Computed values

* Na3Pu2SnS6 (C2/m): r2SCAN bandgap calculated with spin–orbit coupling (SOC) 0.00 eV
* NpBeAcN3 (P2_1/m, #11): r2SCAN bandgap calculated with spin–orbit coupling (SOC) 0.00 eV
* La3AgSn3 (C2/m): r2SCAN bandgap calculated with spin–orbit coupling (SOC) 0.00 eV
* Ce5Cm3N8 (R-3m): r2SCAN bandgap calculated with spin–orbit coupling (SOC) 0.00 eV
* AlHfRu2 (Fm-3m, #225): r2SCAN bandgap calculated with spin–orbit coupling (SOC) 0.00 eV
* BiGaBa (P6_3mc, #186): r2SCAN+rVV10 bandgap calculated with spin–orbit coupling (SOC) 0.00 eV
* PbAgNa2Cl6 (R3, #146): r2SCAN+rVV10 bandgap calculated with spin–orbit coupling (SOC) 0.00 eV
* InZrTe (I4/mmm): HSE06 bandgap calculated with spin–orbit coupling (SOC) 0.00 eV
* Al6IrBa (P4/mmm, #123): r2SCAN bandgap calculated with spin–orbit coupling (SOC) 0.00 eV
* UNi4Zn (F-43m): r2SCAN bandgap calculated with spin–orbit coupling (SOC) 0.00 eV
* AuPdSr2P2 (P-6m2, #187): r2SCAN bandgap calculated with spin–orbit coupling (SOC) 0.00 eV
* Sc2TiPt3 (Immm): r2SCAN bandgap calculated with spin–orbit coupling (SOC) 0.00 eV
* Au3YSi2 (C2/m, #12): r2SCAN bandgap calculated with spin–orbit coupling (SOC) 0.00 eV
* Pt2SbSe3 (P-3m1): HSE06 bandgap calculated with spin–orbit coupling (SOC) 0.00 eV
* CaAg2TlF8 (P2/m, #10): r2SCAN bandgap calculated with spin–orbit coupling (SOC) 0.00 eV
* Mn3VTa2 (P6_3/mmc, #194): r2SCAN bandgap calculated with spin–orbit coupling (SOC) 0.00 eV
* Au2PoS (Cm, #8): HSE06 bandgap calculated with spin–orbit coupling (SOC) 0.00 eV
* Ni5HfO10B2 (Pnma, #62): r2SCAN+U bandgap calculated with spin–orbit coupling (SOC) 3.37 eV
* Au2Pd3Sb (Cmmm, #65): r2SCAN bandgap calculated with spin–orbit coupling (SOC) 0.00 eV
* SnNi2Ti2 (P4_2/mnm, #136): r2SCAN bandgap calculated with spin–orbit coupling (SOC) 0.00 eV
* MnZr3Sc3Te2 (P-62m, #189): r2SCAN bandgap calculated with spin–orbit coupling (SOC) 0.00 eV
* SnPdBa (P2_1/c, #14): HSE06 bandgap calculated with spin–orbit coupling (SOC) 0.00 eV
* Zn4Au5 (P6_3/mcm, #193): r2SCAN bandgap calculated with spin–orbit coupling (SOC) 0.00 eV
* Nb2Te3 (P2_1/m, #11): r2SCAN bandgap calculated with spin–orbit coupling (SOC) 0.00 eV
* Au4Zn3 (I4/mmm): r2SCAN bandgap calculated with spin–orbit coupling (SOC) 0.00 eV
* ZnPt2Sc4 (R-3m, #166): r2SCAN bandgap calculated with spin–orbit coupling (SOC) 0.00 eV
* Hg2AgTlS4 (I-42m, #121): r2SCAN+rVV10 bandgap calculated with spin–orbit coupling (SOC) 0.00 eV
* AuCaBa2O6 (Fm-3m, #225): r2SCAN bandgap calculated with spin–orbit coupling (SOC) 0.00 eV
* Cu2RhTe4 (Imma): r2SCAN bandgap calculated with spin–orbit coupling (SOC) 0.00 eV
* V3BiAg2S6 (P-62m, #189): r2SCAN bandgap calculated with spin–orbit coupling (SOC) 0.00 eV
* HfCd2Na3O6 (C2/m, #12): r2SCAN bandgap calculated with spin–orbit coupling (SOC) 0.00 eV
* L21 InAu2Nd: r2SCAN (remark: 4f levels left out) bandgap calculated with spin–orbit coupling (SOC) 0.00 eV